DFT results

With HSE12, we obtain for a two-dimensional (2D) nanosheet of ThOI2 (space group R3m) (2 monolayers) a calculated smallest valence-to-conduction band gap at the same k-point of 2.800 eV.
Calculations on La2Cu4GeSbP2 (space group I212121) with vdW-DF3-opt2 yield an electronic density of states near the Fermi level (within about 0.4 eV) of 0.229 states/eV per atom.
With r²SCAN, we obtain for Ti3NbCo4 (space group P4/mmm) an electronic density of states near the Fermi level (within about 0.4 eV) of 1.023 states/eV per atom.
With LDA, we obtain for Y3In4 (space group R-3) an electronic density of states near the Fermi level (within about 0.4 eV) of 0.668 states/eV per atom.
Calculations on a Si atom occupying a C lattice site (site 6 of 7) in Ta4Nb2VC7 (space group R3m) (14.3% Si-doped) with r²SCAN yield an electronic density of states near the Fermi level (within about 0.4 eV) of 0.440 states/eV per atom.
With HSEsol, we obtain for a neutral Si vacancy defect in Zr2PdSi2 (space group Immm) (35-atom supercell) an electronic density of states near the Fermi level (within about 0.4 eV) of 0.478 states/eV per atom.
Calculations on InAl2As2Sb(100) surface (space group I-4m2) (4.2 Å thick layer) with LDA yield an IP of 5.25 eV.
With r2SCAN+D3(BJ)-ATM, we obtain for In3NP2(100) surface (space group Imm2) (7.9 Å thick layer) a calculated electronic band gap of 1.24 eV.
Calculations on a slab cut parallel to the (110) plane of Ti2MoAl (thickness of about 14 Å, with substitution of the outermost Ti by W) with HSE06 yield an electronic density of states near the Fermi level (within about 0.2 eV) of 0.468 states/eV per atom.
With r²SCAN, we obtain for an As atom occupying a Sb lattice site in InAl4PSb4 (space group I-4) (1/12 substitution) a cell parameter a of 9.580 angstrom, a lattice parameter c of 6.069 angstrom, a ⟨d_NN⟩ (dopant site, 4-fold coordination) of 2.545 angstrom and a change in average atomic volume of -1.577 %.
With PET-OMat-S (machine-learned potential), we obtain for AuSnBi (space group P3m1) (remark: without LO-TO splitting) a highest phonon wavenumber at q = 0 (without LO–TO splitting) of 125 1/cm.
With r2SCAN+rVV10, we obtain for a two-dimensional (2D) nanosheet of SnGeTe2 (space group R3m) (layer number N = 1) an E_form of -0.02 eV per atom.
With r²SCAN, we obtain for a neutral Se vacancy defect (next to 1 Cd, 2 Hg and 1 Zn) in CdHgZn2Se4 (space group Pm) (32 atoms per supercell, pure elements as reference) a ΔE_f of 1.37 eV.
With HSE06, we obtain for N substituting for O in Hf2Zr2C3O (space group R-3m) (1 in 4) (remark: doubtful: it includes the strain energy of another functional's geometry) a substitution energy E_sub of 1.34 eV.
With PBEsol, we obtain for TaCrGe(10-10) surface (space group P-62m) (5.8 Å thick layer) a surface energy per unit area of 2.71 J/m2.
Calculations on a neutral Ba interstitial in Ba4CaAl5Sn (space group P-6m2) (33-atom cell, from the pure elements) with HSE06 (remark: doubtful: it includes the strain energy of another functional's geometry) yield a ΔE_f of 2.42 eV.